* ordered TiGe0.5Si1.5 (Aem2): PBE density of electronic states g(E) within roughly 0.4 eV on either side of the Fermi level 0.778 states/eV per atom
* Mo3TaS8 (Imm2), uniaxially strained by -1% along [010]: PBE+D3(BJ) density of electronic states g(E) within roughly 0.4 eV on either side of the Fermi level 0.228 states/eV per atom, E(ε) − E(0) 0.535 meV atom⁻¹, σ_uniaxial (tensile > 0) -0.756 GPa
* Zr4Co7Ge6 (Im-3m): LDA density of electronic states g(E) within roughly 0.4 eV on either side of the Fermi level 0.482 states/eV per atom
* Ti2MoCN2 (P-3m1), +2.4% uniaxial strain along [1-100]: PBEsol density of electronic states g(E) within roughly 0.4 eV on either side of the Fermi level 0.406 states/eV per atom, E(ε) − E(0) 6.990 meV atom⁻¹, σ_uniaxial (tensile > 0) 9.783 GPa
* TaNb3C4 (Pmm2), +3.6% biaxial strain in the (100) plane: PBEsol density of electronic states g(E) within roughly 0.4 eV on either side of the Fermi level 0.239 states/eV per atom, E(ε) − E(0) 58.41 meV atom⁻¹, average of the two in-plane principal stresses (tension taken as positive) 21.76 GPa
* Ni3Pt2RuSi6 (P4mm): PBEsol density of electronic states g(E) within roughly 0.4 eV on either side of the Fermi level 0.291 states/eV per atom, spin polarization near the Fermi level 8.41 %, maximum local spin moment 0.410 Bohr magnetons
* ZnFe2LiAs2 (Pmma), -1% equibiaxial strain in (001): PBEsol density of electronic states g(E) within roughly 0.4 eV on either side of the Fermi level 0.621 states/eV per atom, E(ε) − E(0) 1.960 meV atom⁻¹, average of the two in-plane principal stresses (tension taken as positive) -1.941 GPa
* WSnS2Te2 (Imm2), +1% biaxial strain in the (100) plane, other dimensions held: PBE density of electronic states g(E) within roughly 0.4 eV on either side of the Fermi level 0.438 states/eV per atom
* AlB5P6 (Amm2): PBE+D3(BJ) density of electronic states g(E) within roughly 0.4 eV on either side of the Fermi level 0.063 states/eV per atom
* AlHf4N3 (P63/mmc): PBE density of electronic states g(E) within roughly 0.4 eV on either side of the Fermi level 0.232 states/eV per atom
* Zn17Ce2 (R-3m): PBE (remark: doubtful) density of electronic states g(E) within roughly 0.4 eV on either side of the Fermi level 0.838 states/eV per atom, spin polarization near the Fermi level 49.86 %
* TaSTe (F-43m), at the lattice parameters of ReSTe: PBE (remark: doubtful: the average over energy may be far from the value at the Fermi level itself, and can even change the other way) density of electronic states g(E) within roughly 0.4 eV on either side of the Fermi level 0.655 states/eV per atom
* PdMgTe4 (P21/c), +1% equibiaxial strain in (010): r2SCAN density of electronic states g(E) within roughly 0.4 eV on either side of the Fermi level 0.430 states/eV per atom
* Ta2WMo3C6 (Cm): PBE density of electronic states g(E) within roughly 0.4 eV on either side of the Fermi level 0.466 states/eV per atom
* Mo2Ti2C3Si (P63/mmc), -2.4% equibiaxial strain in (0001): LDA density of electronic states g(E) within roughly 0.4 eV on either side of the Fermi level 0.458 states/eV per atom
* ReTi3Se8 (P-6m2), under 0.5 GPa: rev-vdW-DF2 density of electronic states g(E) within roughly 0.4 eV on either side of the Fermi level 0.468 states/eV per atom